Simulation summary

## rhombohedral ZnInGaO$_4$ [R3m, No. 160], Ce-for-Ga substitution, ordered host, 1×10²⁰ defects per cm³ in charge state +1, excluding free-carrier scattering
PBEsol (partly with r²SCAN force constants) + T-matrix and Boltzmann transport results
remark: the same calculation in r2SCAN missed its lab check on dopants that give free carriers; the defect's scattering is probably a little low; the real, disordered material conducts heat much less well
mean phonon-defect scattering rate (0.5 THz): 0.021 ns⁻¹
mean phonon-defect scattering rate (1 THz): 0.43 ns⁻¹
mean phonon-defect scattering rate (1.5 THz): 4.1 ns⁻¹
mean phonon-defect scattering rate (2 THz): 48 ns⁻¹
mean phonon-defect scattering rate (3 THz): 73 ns⁻¹
mean phonon-defect scattering rate (4 THz): 40 ns⁻¹